With r²SCAN, we obtain for Sn on Hf's site next to interstitial Cu in monoclinic HfO2 [P21/c] (charge +3, atom: Cu with 4 O at 1.82 to 1.83 Å and 2 Hf at 2.58 Å, part of the defect) a QTAIM atomic charge of Cu in the ground state of 1.13 e.